formula	symmetry	system	method	remark	result
ZrPdNiSn	F$\bar{4}$3m	(110) surface plane, 6.8 Å thick	DFT-LDA	-	work function 4.37 eV
BaAg2BSe4	I-42m	(100) surface, 13.6 Å film	HISS	doubtful: it includes the strain energy of another functional's geometry	surface energy 0.40 J/m²
La$_{6}$As$_{3}$BiSb$_{2}$	C2/m	-	SevenNet-l3i5 (machine-learned potential)	-	transverse speed of sound in a polycrystal 2.070 km/s; elastic Debye temperature 214.7 K
Ca$_{2}$ZnGa$_{6}$	C2/m	-	r2SCAN meta-GGA	-	shortest distance between two atoms 2.612 Å